DFT results

BaCdO2 in P4/mmm / HISS / K_0: 101 GPa
Bi6Ce2LaSn3 in C2/m, +1% uniaxial strain along [010] / GGA-PBEsol / theoretical VBM–CBM gap: 0.00 eV
CHf2Rh6 in Fm-3m / r²SCAN / volume per atom: 14.1 A^3/atom
BiHgP in R3m / RPA@r2SCAN (remark: doubtful: it includes the strain energy of another functional's geometry) / E_f: 0.19 eV per atom
GdAu2Pb in Fm-3m / PET-OMat-S (machine-learned potential) / minimum optical phonon frequency ω_min at the Γ point (imaginary modes negative): 66.64 cm-1
Ga7P2As3Sb2 in Cm / GGA-PBEsol / E_f: -0.25 eV per atom
Fe2In2STe3 in P3m1 / r2SCAN+D3(BJ) / E_f: -0.10 eV per atom
Ba3Bi4Cu2Mg2 in P-3m1 / SevenNet-l3i5+D3(BJ) (machine-learned potential) / K_0: 43 GPa
Kr in P63/mmc, +2% uniaxial strain along [1-100], other dimensions held / r²SCAN / electron effective mass: 0.53 m0 [observed: unstrained Kr (solid, Fm-3m): electron mass 0.5 m_e (from Wannier series of methyl iodide impurity, impurity absorption spectra)]
C6H8Cl6Cu2N4 in P-1 / r2SCAN+D4 (remark: not the ground state) / maximum spin magnetic moment on a single atom: 0.581 Bohr magnetons
theta-NTa, +2.25% shear strain between [1-100] and [11-20] / HSE / density of states within about 0.2 eV of the Fermi energy: 0.018 states/eV per atom / strain energy per atom: 4.091 meV atom⁻¹ / shearing stress (τ): 5.562 GPa
AlCuNi in P3m1 / GGA-PBEsol / density of states within about 0.2 eV of the Fermi energy: 0.703 states/eV per atom / arithmetic mean of the Voigt and Reuss shear moduli: 61.42 GPa / modulus of elasticity (Hill average): 161.5 GPa / elastic stiffness constant C11: 223.2 GPa / elastic stiffness constant C12: 110.9 GPa / elastic stiffness constant C13: 92.63 GPa
Cu6Ti5W in Cmmm / GGA-PBEsol / volume per atom: 13.9 A^3/atom
TaW3Se6Te2 in P-6m2 / PET-OMat-S (machine-learned potential) (remark: doubtful: it includes the strain energy of another functional's geometry) / E_f: -0.44 eV per atom
RbCrTeO6 in P312, at 5 GPa / HSE / orientationally averaged effective hole mass (harmonic average): 2.148 m0 / maximum spin magnetic moment on a single atom: 1.171 Bohr magnetons
MnTe in P42/mnm / r²SCAN (remark: not the ground state) / magnetization M: 2.50 Bohr magnetons per atom